Simulation summary

## koutekite (Cu5As2), relaxed using the r2SCAN functional, c the shortest axis and b the longest
PBEsol + Boltzmann transport with a constant mean free path results
remark: the same calculation in r2SCAN missed its lab check
ordinary weak-field Hall coefficient at 295 K (negative if electron-like) (field along a): 1.38 ×10⁻¹⁰ m³/C
ordinary weak-field Hall coefficient at 295 K (negative if electron-like) (field along b): 0.758 ×10⁻¹⁰ m³/C
ordinary weak-field Hall coefficient at 295 K (negative if electron-like) (field along c): 1.25 ×10⁻¹⁰ m³/C
ordinary weak-field Hall coefficient at 295 K (negative if electron-like) (averaged over directions): 1.13 ×10⁻¹⁰ m³/C

## Mo2GaC MAX phase in P63/mmc, r2SCAN structure
LAK + Boltzmann transport with a constant mean free path results
remark: the same calculation in r2SCAN missed its lab check; the mean Hall coefficient's sign depends on the scattering that is assumed; so anisotropic that a polycrystal's value can lie far from the mean
ordinary weak-field Hall coefficient at 295 K (negative if electron-like) (field along a): -0.971 ×10⁻¹⁰ m³/C
ordinary weak-field Hall coefficient at 295 K (negative if electron-like) (field along c): 0.208 ×10⁻¹⁰ m³/C
ordinary weak-field Hall coefficient at 295 K (negative if electron-like) (averaged over directions): -0.578 ×10⁻¹⁰ m³/C